{"formula": "Mg2CdZn3O6", "sg": "Pm", "case": "neutral vacancy on the zinc sublattice (V_Zn) (site 3 of 3), supercell size: 24 atoms", "xc": "PBEsol", "computed largest energy gap near the Fermi level [eV]": 1.101, "computed energy gap between occupied and unoccupied states [eV]": 0.000}
{"formula": "Al3PAs2", "sg": "I-4m2", "case": "neutral vacancy on the aluminum sublattice (V_Al) (next to 4 As), supercell size: 30 atoms", "xc": "HSE06", "computed largest energy gap near the Fermi level [eV]": 1.018, "computed energy gap between occupied and unoccupied states [eV]": 0.581, "total spin moment ms of the cell [μ_B]": 3, "maximum local spin moment [μ_B]": 0.292}